Simulation summary

Compound	Space group	Case	Theory	Density of states within about 0.4 eV of the Fermi level [states/eV per atom]
La₂Zn₃GaGe₄	P4̄m2, #115	neutral zinc-on-lanthanum antisite, 30-atom cell	r2SCAN+SOC	0.271